With DD-PBE0 on HSE06 geometries, we obtain for Cd_{Ga}–Zn_{Ga} in wurtzite gallium mononitride in P63mc (charge 0, spin 1, about C1 symmetry, nucleus: Cd with 4 N at 2.12 to 2.23 Å, part of the defect, 2.17 Å from the atom with the most spin) (remark: the isotropic part lacks core polarization) a ¹¹¹Cd isotropic hyperfine coupling constant of 329 MHz and a ¹¹¹Cd dipolar hyperfine constant A_dip (A∥ = A_iso + 2A_dip) of 18.1 MHz.